Relaxed structures from a DFT study of a Ga vacancy near the interface of Al2O3 on In0.5Ga0.5As(110)

They can include metastable forms and reference structures, such as a clean host or a free molecule. Learned potentials proposed many of the starting structures, and made any amorphous part.

A periodic cell (Al60As54Ga29H4In24O90, net moment 1 μB), relaxed in HSE06:
261
Lattice="11.849 0 0 0 12.4576 0 0.4713 -0.3127 30.4117" pbc="T T T"
As 1.688 4.105 0.205
As 1.685 8.237 0.23
As 7.393 8.25 0.221
As 1.667 12.434 0.345
As 7.84 4.115 0.452
Ga 3.131 6.177 0.525
Ga 9.089 1.885 0.721
Ga 8.931 6.438 0.689
Ga 8.972 10.018 0.772
Ga 2.804 2.076 0.94
Ga 2.781 10.309 0.886
As 7.778 12.266 1.02
H 8.636 12.266 2.273
In 0.271 4.099 2.415
In 6.157 4.142 2.531
In 0.331 8.209 2.477
In 6.1 8.208 2.511
In 0.216 12.354 2.537
As 4.493 6.151 2.605
As 10.494 6.182 2.579
As 10.52 2.014 2.709
As 4.512 2.093 2.698
As 10.503 10.231 2.671
As 4.467 10.266 2.671
In 5.907 12.392 2.953
As 1.763 4.07 4.621
As 7.703 4.091 4.649
Ga 9.065 6.183 4.635
As 1.821 8.206 4.645
As 7.678 8.242 4.614
Ga 9.008 1.985 4.733
Ga 3.179 6.119 4.681
Ga 9.051 10.323 4.69
As 1.765 12.393 4.673
Ga 3.167 2.008 4.796
Ga 3.145 10.313 4.758
As 7.624 12.373 4.997
In 0.16 -0.067 6.748
In 6.079 3.994 6.717
In 0.191 4.168 6.697
As 4.518 6.098 6.744
As 10.415 6.197 6.708
In 6.064 8.196 6.69
In 0.173 8.251 6.665
As 10.42 10.32 6.72
As 4.613 1.839 6.83
As 10.442 2.079 6.793
As 4.576 10.341 6.77
In 6.384 12.228 7.465
Ga 8.851 10.364 8.649
Ga 3.123 10.271 8.749
As 1.777 -0.069 8.789
As 8.945 1.936 8.791
Ga 3.135 2.033 8.8
As 1.761 4.101 8.771
As 7.742 4.098 8.794
Ga 3.113 6.171 8.769
Ga 9.099 6.189 8.801
As 1.724 8.231 8.757
As 7.66 8.179 8.762
In 6.101 -0.043 10.428
As 10.286 10.38 10.723
In 11.964 -0.063 10.801
As 10.408 2.099 10.805
In 0.188 4.166 10.847
As 4.496 6.15 10.803
In 6.065 8.231 10.832
In 11.954 8.331 10.811
As 4.513 10.327 10.768
As 4.468 1.991 10.88
In 6.063 4.054 10.864
As 10.414 6.21 10.892
As 7.537 -0.002 12.719
Ga 3.111 6.188 12.838
Ga 3.169 10.352 12.816
Ga 8.915 10.388 12.775
As 1.728 -0.071 12.888
Ga 8.942 2.027 12.866
As 1.775 4.094 12.929
Ga 9.002 6.195 12.945
As 7.622 8.249 12.93
As 1.758 8.287 12.85
Ga 3.123 1.995 12.981
As 7.612 4.128 12.968
In 11.845 -0.102 14.849
As 10.257 10.309 14.806
As 4.584 10.41 14.826
As 10.441 2.06 14.864
In 11.96 8.357 14.892
In 5.969 4.096 15.045
In 12.028 4.113 14.995
As 4.365 6.185 14.961
As 10.444 6.199 14.977
In 6.002 8.231 15.008
In 6.258 0.009 15.115
As 4.447 1.997 15.118
Ga 2.593 6.467 16.682
Ga 3.045 10.343 16.707
As 1.606 -0.08 16.899
As 7.872 3.894 16.908
Ga 8.93 10.28 16.893
Ga 2.796 2.035 17.005
Ga 9.003 6.069 16.977
As 7.558 8.101 17.15
As 1.389 8.524 17.104
Ga 9.49 1.861 17.16
As 7.788 0.009 17.301
As 1.459 4.255 17.296
H 4.005 10.467 17.966
H 7.113 3.985 18.212
O 3.558 6.628 18.328
O 10.309 9.976 18.283
O 10.728 2.762 18.396
O 9.933 5.525 18.824
O 3.377 1.452 18.889
Al 11.258 4.368 19.014
O 10.41 0.432 19.085
O 4.97 4.055 19.14
Al 10.967 11.318 19.214
Al 2.08 0.135 19.273
Al 3.78 5.277 19.403
Al 3.843 7.843 19.569
Al 7.022 8.443 19.606
O 5.144 9.023 19.567
Al 9.72 9.092 19.722
O 8.031 9.87 19.684
O 0.782 11.165 19.717
Al 11.116 1.784 19.933
O 8.741 7.649 19.856
Al 4.004 2.673 19.99
O 6.258 11.569 20.056
O 2.767 4.075 20.226
Al 8.983 6.016 20.238
O 3.186 11.272 20.237
O 1.073 1.351 20.252
O 2.284 8.366 20.341
Al 4.845 10.613 20.317
O 5.92 2.29 20.42
Al 6.22 4.007 20.405
O 0.724 5.716 20.437
O 7.332 5.371 20.529
O 4.51 6.497 20.512
Al 1.874 10.103 20.532
O 10.894 3.586 20.682
O 11.268 8.522 20.672
Al 6.3 0.666 20.771
O 10.053 10.707 20.771
Al 8.09 11.186 20.775
Al 0.782 7.394 20.914
O 8.028 0.51 21.122
O 6.678 7.942 21.381
Al 1.653 4.616 21.487
Al 5.918 6.317 21.6
O 10.651 1.2 21.698
O 3.521 2.132 21.671
Al 1.825 1.781 21.777
O 5.426 4.501 21.917
O 9.817 5.918 21.855
Al 11.165 9.927 21.978
O 5.216 0.402 22.077
O 1.175 9.95 22.149
O 4.964 10.181 22.093
Al 8.994 1.399 22.24
Al 10.204 4.181 22.216
O 7.74 10.473 22.401
O 1.109 3.198 22.501
Al 6.435 9.246 22.543
O 8.73 3.132 22.609
O 2.606 5.426 22.727
O 0.556 7.083 22.725
O 1.393 0.502 22.955
Al 4.797 1.958 22.997
Al 10.615 7.137 22.999
Al 11.446 0.412 23.058
O 5.176 6.586 23.169
O 10.408 8.865 23.19
Al 4.738 11.594 23.235
Al 4.304 5.021 23.339
O 11.026 11.229 23.293
O 8.926 0.425 23.718
O 11.113 4.376 23.706
Al 1.945 9.654 23.718
O 2.873 8.172 23.83
O 6.429 1.953 23.888
Al 1.947 6.61 23.92
O 4.259 3.406 24.041
Al 7.938 11.377 23.957
Al 7.579 3.282 24.117
O 3.189 10.884 24.131
O 4.066 0.724 24.159
O 6.12 8.721 24.175
O 6.237 11.676 24.185
Al 0.446 2.987 24.285
O 11.166 1.547 24.371
Al 4.508 7.64 24.4
Al 2.322 0.565 24.479
O 10.103 6.694 24.617
Al 10.704 10.032 24.6
O 6.915 4.734 24.668
O 3.581 6.019 24.909
O 0.68 9.678 24.915
O 2.043 2.237 24.953
O 8.856 10.272 24.959
Al 9.494 1.268 25.232
Al 5.977 0.647 25.279
Al 11.215 5.326 25.253
O 8.803 2.901 25.356
O 0.888 6.386 25.393
Al 3.678 2.782 25.575
O 12.069 3.832 25.844
Al 6.537 8.493 25.894
O 2.033 -0.201 26.032
O 7.699 0.451 25.959
Al 3.308 11.032 25.969
O 7.51 6.998 26.073
O 4.804 8.165 26.116
Al 9.259 7.021 26.153
O 4.994 1.795 26.338
Al 6.835 5.294 26.296
O 4.917 11.472 26.298
O 10.761 10.313 26.376
Al 3.763 5.606 26.64
O 2.973 3.98 26.732
O 10.186 5.639 26.756
O 2.508 9.712 26.819
Al 0.641 9.941 26.772
Al 8.971 10.09 26.785
O 10.071 1.397 26.884
O 7.123 9.808 26.909
O 5.353 5.433 27.072
Al 1.163 6.806 27.141
Al 8.965 3.033 27.158
Al 1.299 3.656 27.234
O 9.439 8.361 27.278
O 2.88 6.96 27.428
O 7.712 4.288 27.495
Al 3.721 8.562 27.506
O 12.14 8.269 27.589
Al 7.906 0.326 27.723
Al 5.745 10.726 27.676
Al 1.743 0.319 27.812
O 0.921 1.971 27.823
O 0.731 5.252 27.946
O 0.488 11.457 27.966
O 9.057 11.452 27.988
Al 4.944 1.2 28.085
O 3.375 0.541 28.238
O 6.268 -0.135 28.293
Al 11.062 1.84 28.254
O 8.035 1.969 28.28
O 10.388 3.495 28.307
Al 10.844 5.196 28.342
O 4.732 9.571 28.459
Al 10.648 8.245 28.622
Al 10.71 11.47 28.789
Al 6.952 3.294 28.874
O 5.43 2.55 29.03
O 10.512 6.593 29.344
O 10.677 0.692 29.515
O 10.571 9.804 29.493
H 4.662 5.859 29.772

A periodic cell (Al60As54Ga29H4In24O90, charge -1), relaxed in HSE06:
261
Lattice="11.849 0 0 0 12.4576 0 0.4713 -0.3127 30.4117" pbc="T T T"
As 1.708 4.108 0.195
As 1.706 8.249 0.228
As 7.399 8.258 0.22
As 1.684 12.445 0.344
As 7.851 4.124 0.458
Ga 3.15 6.183 0.522
Ga 9.096 1.891 0.735
Ga 8.935 6.45 0.703
Ga 8.976 10.028 0.773
Ga 2.794 10.32 0.904
Ga 2.818 2.083 0.962
As 7.776 12.276 1.019
H 8.637 12.272 2.271
In 0.276 4.111 2.402
In 6.165 4.137 2.543
In 0.349 8.218 2.483
In 6.109 8.215 2.521
In 0.23 12.358 2.543
As 4.508 6.15 2.6
As 10.5 6.193 2.585
As 10.534 2.022 2.705
As 4.513 2.098 2.72
As 10.514 10.235 2.657
As 4.482 10.278 2.684
In 5.922 12.404 2.993
As 1.756 4.077 4.606
Ga 9.055 6.183 4.646
As 1.866 8.21 4.636
As 7.679 8.248 4.623
Ga 9.009 1.975 4.73
As 7.699 4.084 4.664
Ga 3.188 6.111 4.677
Ga 9.066 10.335 4.683
As 1.784 12.402 4.673
Ga 3.177 2.031 4.847
Ga 3.185 10.333 4.796
As 7.635 12.376 5.029
In 0.208 8.216 6.642
In 6.025 3.92 6.709
In 0.177 4.155 6.682
As 4.512 6.069 6.744
As 10.41 6.185 6.711
In 6.044 8.176 6.701
As 10.474 10.264 6.678
In 0.16 12.366 6.737
As 4.645 1.715 6.826
As 10.442 2.058 6.785
As 4.636 10.378 6.81
In 6.71 12.002 7.676
Ga 8.788 10.366 8.504
As 1.764 -0.073 8.79
As 8.92 1.896 8.775
Ga 3.135 2.03 8.757
As 1.74 4.092 8.763
As 7.712 4.053 8.781
Ga 9.066 6.141 8.796
Ga 3.091 6.163 8.765
As 7.666 8.13 8.752
As 1.726 8.235 8.758
Ga 3.135 10.28 8.756
In 6.033 0.071 10.445
As 10.208 10.383 10.654
In 11.923 -0.089 10.781
As 10.369 2.078 10.806
In 12.005 4.149 10.833
As 4.479 6.165 10.801
In 6.046 8.254 10.803
In 11.899 8.353 10.775
As 4.508 10.363 10.789
As 4.375 2.041 10.909
In 6.028 4.053 10.854
As 10.393 6.2 10.884
As 7.481 0.006 12.745
Ga 8.877 10.402 12.74
Ga 3.07 6.203 12.82
As 1.709 8.296 12.828
Ga 3.14 10.349 12.81
As 1.693 -0.072 12.878
Ga 8.903 2.017 12.867
As 1.722 4.115 12.939
Ga 8.967 6.196 12.924
As 7.591 8.254 12.921
Ga 3.056 2.019 12.991
As 7.581 4.127 12.962
In 11.818 -0.104 14.836
As 10.221 10.313 14.786
As 4.542 10.412 14.844
As 10.419 2.064 14.854
In 11.923 8.358 14.872
In 5.925 4.102 15.027
In 11.987 4.131 15
As 4.326 6.194 14.952
As 10.399 6.208 14.969
In 5.972 8.238 14.998
In 6.234 0.009 15.133
As 4.41 1.996 15.12
Ga 2.564 6.472 16.681
Ga 2.99 10.32 16.712
As 1.571 -0.082 16.908
As 7.833 3.905 16.896
Ga 8.921 10.287 16.889
Ga 2.773 2.031 17
Ga 8.967 6.08 16.961
Ga 9.438 1.874 17.121
As 1.329 8.506 17.101
As 7.534 8.11 17.15
As 7.77 0.009 17.324
As 1.432 4.253 17.304
H 3.923 10.402 17.997
H 7.096 3.977 18.215
O 3.544 6.641 18.323
O 10.309 9.974 18.281
O 10.679 2.736 18.384
O 9.913 5.517 18.815
O 3.373 1.457 18.888
Al 11.216 4.337 18.966
O 10.403 0.415 19.115
O 4.964 4.067 19.135
Al 10.98 11.311 19.206
Al 2.08 0.143 19.271
Al 3.771 5.288 19.397
Al 3.849 7.856 19.559
Al 7.027 8.449 19.606
O 5.152 9.035 19.576
Al 9.726 9.095 19.724
O 8.036 9.874 19.689
O 0.791 11.165 19.725
Al 11.108 1.778 19.927
O 8.749 7.654 19.86
Al 4.003 2.681 19.985
O 6.264 11.575 20.059
O 1.07 1.357 20.25
O 2.771 4.079 20.228
Al 8.988 6.019 20.236
O 2.301 8.387 20.345
Al 4.852 10.622 20.328
O 3.197 11.293 20.252
O 5.922 2.3 20.414
Al 6.217 4.019 20.395
O 7.332 5.38 20.529
O 0.761 5.749 20.462
O 4.515 6.507 20.502
Al 1.891 10.119 20.543
O 10.901 3.593 20.661
O 11.276 8.529 20.68
Al 6.308 0.676 20.764
O 10.058 10.705 20.774
Al 8.105 11.195 20.772
Al 0.803 7.416 20.928
O 8.034 0.52 21.124
O 6.684 7.949 21.384
Al 1.663 4.63 21.489
Al 5.92 6.326 21.595
O 10.657 1.217 21.705
O 3.525 2.136 21.669
Al 1.827 1.79 21.772
O 5.428 4.509 21.913
O 9.831 5.923 21.852
Al 11.173 9.932 21.979
O 5.23 0.414 22.077
O 4.973 10.191 22.103
Al 9 1.41 22.24
Al 10.225 4.186 22.206
O 1.185 9.957 22.156
O 7.749 10.482 22.4
O 1.113 3.207 22.499
Al 6.446 9.254 22.545
O 8.743 3.144 22.606
O 2.614 5.431 22.738
O 0.57 7.107 22.742
O 1.399 0.51 22.952
Al 4.805 1.969 22.992
Al 10.627 7.145 22.998
Al 11.452 0.422 23.059
O 5.182 6.595 23.166
O 10.413 8.874 23.193
Al 4.749 11.608 23.239
Al 4.312 5.03 23.34
O 11.034 11.237 23.293
O 8.936 0.435 23.718
O 11.124 4.382 23.705
Al 1.956 9.662 23.723
O 2.887 8.182 23.836
O 6.442 1.967 23.884
Al 1.957 6.621 23.926
O 4.27 3.414 24.041
Al 7.95 11.386 23.954
Al 7.594 3.296 24.113
O 3.194 10.9 24.133
O 4.076 0.734 24.155
O 6.133 8.727 24.177
O 6.251 11.692 24.185
Al 0.458 2.993 24.287
O 11.176 1.554 24.374
Al 4.521 7.646 24.404
Al 2.332 0.567 24.477
O 10.114 6.699 24.615
Al 10.714 10.04 24.6
O 6.928 4.745 24.664
O 2.054 2.242 24.946
O 3.595 6.027 24.912
O 0.689 9.685 24.916
O 8.866 10.283 24.957
Al 9.503 1.277 25.234
Al 5.997 0.666 25.273
Al 11.228 5.332 25.254
O 8.815 2.912 25.353
O 0.899 6.394 25.398
Al 3.686 2.786 25.572
O 12.086 3.839 25.845
Al 6.548 8.5 25.898
O 2.039 -0.192 26.033
O 7.714 0.466 25.958
Al 3.316 11.044 25.976
O 7.522 7.005 26.072
O 4.816 8.171 26.119
Al 9.272 7.026 26.152
O 5.009 1.805 26.331
Al 6.848 5.301 26.295
O 4.93 11.472 26.292
O 10.771 10.322 26.373
Al 3.773 5.61 26.643
O 2.983 3.985 26.73
O 10.197 5.644 26.754
O 2.519 9.719 26.818
Al 0.651 9.949 26.775
Al 8.983 10.098 26.784
O 10.083 1.409 26.882
O 7.136 9.816 26.907
O 5.365 5.437 27.067
Al 1.173 6.815 27.147
Al 8.98 3.043 27.158
Al 1.31 3.662 27.245
O 9.451 8.368 27.272
O 2.892 6.966 27.427
O 7.727 4.298 27.493
Al 3.732 8.569 27.511
O 12.148 8.278 27.586
Al 7.921 0.337 27.724
Al 5.758 10.736 27.673
Al 1.754 0.321 27.826
O 0.932 1.974 27.822
O 0.741 5.26 27.947
O 0.5 11.457 27.964
O 9.069 11.461 27.982
Al 4.96 1.212 28.081
O 3.395 0.543 28.22
O 6.282 -0.125 28.286
Al 11.073 1.845 28.256
O 8.049 1.98 28.278
O 10.403 3.502 28.303
Al 10.853 5.205 28.345
O 4.748 9.58 28.455
Al 10.656 8.252 28.622
Al 10.722 11.475 28.791
Al 6.971 3.306 28.881
O 5.445 2.565 29.018
O 10.523 6.603 29.339
O 10.692 0.692 29.508
O 10.579 9.811 29.485
H 4.672 5.868 29.759
